DFT results

Cu2Sb in P4/nmm, at the r2SCAN equilibrium geometry
functional: LAK + Boltzmann transport with a constant relaxation time
remark: the same calculation in r2SCAN missed its lab check on Hall coefficients for a constant mean free path
ordinary weak-field Hall coefficient at 295 K (negative if electron-like) (field along a): 1.03 ×10⁻¹⁰ m³/C
ordinary weak-field Hall coefficient at 295 K (negative if electron-like) (field along c): 1.39 ×10⁻¹⁰ m³/C
ordinary weak-field Hall coefficient at 295 K (negative if electron-like) (averaged over directions): 1.15 ×10⁻¹⁰ m³/C

Y3ReB7 in Cmcm, r2SCAN cell and atomic positions, with b > c > a
functional: LAK + Boltzmann transport with a constant relaxation time
remark: the same calculation in r2SCAN missed its lab check on Hall coefficients for a constant mean free path; the mean Hall coefficient's sign depends on the scattering that is assumed
ordinary weak-field Hall coefficient at 295 K (negative if electron-like) (field along a): -6.63 ×10⁻¹⁰ m³/C
ordinary weak-field Hall coefficient at 295 K (negative if electron-like) (field along b): -2.74 ×10⁻¹⁰ m³/C
ordinary weak-field Hall coefficient at 295 K (negative if electron-like) (field along c): 8.57 ×10⁻¹⁰ m³/C
ordinary weak-field Hall coefficient at 295 K (negative if electron-like) (averaged over directions): -0.265 ×10⁻¹⁰ m³/C

ScAg2In in Fm-3m, at the r2SCAN equilibrium geometry
functional: r²SCAN + spin-orbit coupling + Boltzmann transport with a constant mean free path
remark: the same calculation in r2SCAN missed its lab check; the mean Hall coefficient's sign depends on the scattering that is assumed
ordinary weak-field Hall coefficient at 295 K (negative if electron-like): 0.805 ×10⁻¹⁰ m³/C

Na3AgIn2 in Fd-3m, at the r2SCAN equilibrium geometry
functional: r²SCAN + spin-orbit coupling + Boltzmann transport with a constant relaxation time
remark: the same calculation in r2SCAN missed its lab check on Hall coefficients for a constant mean free path; may not be converged
ordinary weak-field Hall coefficient at 295 K (negative if electron-like): 17.2 ×10⁻¹⁰ m³/C

CaPdSi in P21/c, r2SCAN structure, axes b < a < c
functional: PBEsol + Boltzmann transport with a constant relaxation time
remark: the same calculation in r2SCAN missed its lab check on Hall coefficients for a constant mean free path; a component's sign depends on the scattering that is assumed
ordinary weak-field Hall coefficient at 295 K (negative if electron-like) (averaged over directions): 5.99 ×10⁻¹⁰ m³/C

NbRh in P4/mmm, at the r2SCAN equilibrium geometry
functional: LAK + Boltzmann transport with a constant relaxation time
remark: the same calculation in r2SCAN missed its lab check on Hall coefficients for a constant mean free path; the lattice has imaginary phonons at 295 K in one or more functionals
ordinary weak-field Hall coefficient at 295 K (negative if electron-like) (field along a): 1.41 ×10⁻¹⁰ m³/C
ordinary weak-field Hall coefficient at 295 K (negative if electron-like) (field along c): 0.978 ×10⁻¹⁰ m³/C
ordinary weak-field Hall coefficient at 295 K (negative if electron-like) (averaged over directions): 1.27 ×10⁻¹⁰ m³/C

CaNi2P2 in I4/mmm, at the r2SCAN equilibrium geometry
functional: r²SCAN + Boltzmann transport with a constant mean free path
remark: this method missed its lab check; the bands' parts of the mean Hall coefficient nearly cancel, so unequal scattering could change even its sign
ordinary weak-field Hall coefficient at 295 K (negative if electron-like) (field along a): -0.407 ×10⁻¹⁰ m³/C
ordinary weak-field Hall coefficient at 295 K (negative if electron-like) (field along c): 0.020 ×10⁻¹⁰ m³/C
ordinary weak-field Hall coefficient at 295 K (negative if electron-like) (averaged over directions): -0.265 ×10⁻¹⁰ m³/C

Lu2Pd2In in P4/mbm, at the r2SCAN equilibrium geometry
functional: LAK + Boltzmann transport with a constant relaxation time
remark: the same calculation in r2SCAN missed its lab check on Hall coefficients for a constant mean free path
ordinary weak-field Hall coefficient at 295 K (negative if electron-like) (field along a): -2.37 ×10⁻¹⁰ m³/C
ordinary weak-field Hall coefficient at 295 K (negative if electron-like) (field along c): -14.5 ×10⁻¹⁰ m³/C
ordinary weak-field Hall coefficient at 295 K (negative if electron-like) (averaged over directions): -6.41 ×10⁻¹⁰ m³/C

TiP-type HfP, at the r2SCAN equilibrium geometry
functional: r²SCAN + spin-orbit coupling + Boltzmann transport with a constant relaxation time
remark: the same calculation in r2SCAN missed its lab check on Hall coefficients for a constant mean free path
ordinary weak-field Hall coefficient at 295 K (negative if electron-like) (field along a): -18.0 ×10⁻¹⁰ m³/C
ordinary weak-field Hall coefficient at 295 K (negative if electron-like) (field along c): -4.71 ×10⁻¹⁰ m³/C
ordinary weak-field Hall coefficient at 295 K (negative if electron-like) (averaged over directions): -13.6 ×10⁻¹⁰ m³/C

TlCu2S2 in I4/mmm, at the r2SCAN equilibrium geometry
functional: r²SCAN + spin-orbit coupling + Boltzmann transport with a constant relaxation time
remark: the same calculation in r2SCAN missed its lab check on Hall coefficients for a constant mean free path; so anisotropic that a polycrystal's value can lie far from the mean
ordinary weak-field Hall coefficient at 295 K (negative if electron-like) (field along a): 2.39 ×10⁻¹⁰ m³/C
ordinary weak-field Hall coefficient at 295 K (negative if electron-like) (field along c): 2.32 ×10⁻¹⁰ m³/C
ordinary weak-field Hall coefficient at 295 K (negative if electron-like) (averaged over directions): 2.37 ×10⁻¹⁰ m³/C

BaPdSb2 in Cmcm, r2SCAN cell and atomic positions, with b > c > a
functional: r²SCAN + spin-orbit coupling + Boltzmann transport with a constant relaxation time
remark: the same calculation in r2SCAN missed its lab check on Hall coefficients for a constant mean free path; without dispersion, so weakly bound layers or chains may lie too far apart; so anisotropic that a polycrystal's value can lie far from the mean
ordinary weak-field Hall coefficient at 295 K (negative if electron-like) (field along a): -5.13 ×10⁻¹⁰ m³/C
ordinary weak-field Hall coefficient at 295 K (negative if electron-like) (field along b): 2.56 ×10⁻¹⁰ m³/C
ordinary weak-field Hall coefficient at 295 K (negative if electron-like) (field along c): 10.2 ×10⁻¹⁰ m³/C
ordinary weak-field Hall coefficient at 295 K (negative if electron-like) (averaged over directions): 2.53 ×10⁻¹⁰ m³/C

Lu3TlC in Pm-3m, at the r2SCAN equilibrium geometry
functional: r²SCAN + Boltzmann transport with a constant mean free path
remark: this method missed its lab check; its Fermi surface is small, so slight doping could change this greatly
ordinary weak-field Hall coefficient at 295 K (negative if electron-like): -170 ×10⁻¹⁰ m³/C

Na3Pt4Ge4 in I-43m, at the r2SCAN equilibrium geometry
functional: r²SCAN + spin-orbit coupling + Boltzmann transport with a constant mean free path
remark: the same calculation in r2SCAN missed its lab check
ordinary weak-field Hall coefficient at 295 K (negative if electron-like): 0.266 ×10⁻¹⁰ m³/C

Li2AgSn in F-43m, at the r2SCAN equilibrium geometry
functional: PBEsol + Boltzmann transport with a constant mean free path
remark: the same calculation in r2SCAN missed its lab check
ordinary weak-field Hall coefficient at 295 K (negative if electron-like): 2.36 ×10⁻¹⁰ m³/C

YPtAs in P63/mmc, at the r2SCAN equilibrium geometry
functional: r²SCAN + Boltzmann transport with a constant mean free path
remark: this method missed its lab check; the bands' parts of the mean Hall coefficient nearly cancel, so unequal scattering could change even its sign; so anisotropic that a polycrystal's value can lie far from the mean
ordinary weak-field Hall coefficient at 295 K (negative if electron-like) (field along a): -7.82 ×10⁻¹⁰ m³/C
ordinary weak-field Hall coefficient at 295 K (negative if electron-like) (field along c): 23.7 ×10⁻¹⁰ m³/C
ordinary weak-field Hall coefficient at 295 K (negative if electron-like) (averaged over directions): 2.69 ×10⁻¹⁰ m³/C

LaGa2 in P6/mmm, r2SCAN structure
functional: PBEsol + Boltzmann transport with a constant relaxation time
remark: the same calculation in r2SCAN missed its lab check on Hall coefficients for a constant mean free path; the lattice has imaginary phonons at 295 K in one or more functionals; a component's sign depends on the scattering that is assumed
ordinary weak-field Hall coefficient at 295 K (negative if electron-like) (field along a): 2.61 ×10⁻¹⁰ m³/C
ordinary weak-field Hall coefficient at 295 K (negative if electron-like) (field along c): 3.65 ×10⁻¹⁰ m³/C
ordinary weak-field Hall coefficient at 295 K (negative if electron-like) (averaged over directions): 2.96 ×10⁻¹⁰ m³/C